Computed values

| Formula | Symmetry | Method | Remark | Formation energy per atom [eV/atom] |
|---|---|---|---|---|
| Fe2CuAl3 | P4/mmm | HSE | doubtful: it includes the strain energy of another functional's geometry | 0.01 |
| Hf-Fe-Pd compound HfFe₂Pd₉ | P3̄m1 | MACE-MPA-0 (machine-learned potential) | not the ground state | -0.35 |
| Mg₂Zn₄TeSSe₄ | C2/m | r²SCAN | - | -0.77 |
| InGa₅P₃As₃ | P3m1 | vdW-DF3-opt2 | doubtful: it includes the strain energy of another functional's geometry | -0.28 |
| TiTa2Si2 | P4/mbm | r²SCAN | - | -0.73 |
| HfSn₃S₆Se₂ | R3̄m | BLYP | doubtful: it includes the strain energy of another functional's geometry | -0.57 |
| Cd₂SnS₃ (cadmium tin sulfide) | P3̄m1 | DFT-LDA | - | -0.59 |
| Ag₃PSe₄ | P4̄3m | r²SCAN | - | -0.10 |
| strontium yttrium niobate | C2/m | HSE | - | -3.26 |
| MgCdS2 | Pc | GGA-PBEsol | - | -0.98 |
| TiZrB₄ (titanium zirconium boride) | P6/mmm | mBEEF | - | -1.02 |
| rhenium ditelluride | P6₃/mmc | TM | doubtful: it includes the strain energy of another functional's geometry | 0.15 |
| D022 TaNi3 | I4/mmm | r2SCAN+rVV10 | - | -0.34 |
| MoWGe₄ (molybdenum tungsten germanide) | Cmmm | r2SCAN+SOC | - | 0.02 |
| Na₂FeBr₄ (sodium iron bromide) | Cmmm | HSE | - | -1.45 |
| AgTlS2 | P-4m2 | r2SCAN+SOC | - | -0.23 |
| CaSn₂S₃ (calcium tin sulfide) | P3̄m1 | r²SCAN | - | -1.07 |
| Hf-Zr-In compound Hf₂ZrIn₃ | Cmmm | OFR2 | - | -0.29 |
| RbAuSeO₂ | C2/c | MACE-MPA-0 (machine-learned potential) | doubtful: it relaxed to a cell whose proportions differ from the given one's by over 8% | -0.79 |
| LaYMn2Os2P4 | C222 | GGA-PBEsol | - | -0.91 |
| RhCu3Ag | Cm | r²SCAN | - | 0.12 |
| BeZn₃S₄ (beryllium zinc sulfide) | P4̄3m | GGA-PBEsol | - | -0.88 |
| CsAuSe (cesium gold selenide) | Cmcm | HSE | - | -0.87 |
| BeMg₃Se₄ (beryllium magnesium selenide) | I4̄2m | MACE-MPA-0 (machine-learned potential) | - | -1.11 |